Simulation summary

crystal  space group  system  theory  remark  substitution energy E_sub [eV]
Ta2O5  Pbam  W substituting for Ta, 1 in 8  r2SCAN  doubtful: it includes the strain energy of another functional's geometry  3.86
lead aluminate  No. 40  Ga dopant on an Al site, 1 in 12  WC  doubtful: it includes the strain energy of another functional's geometry  2.90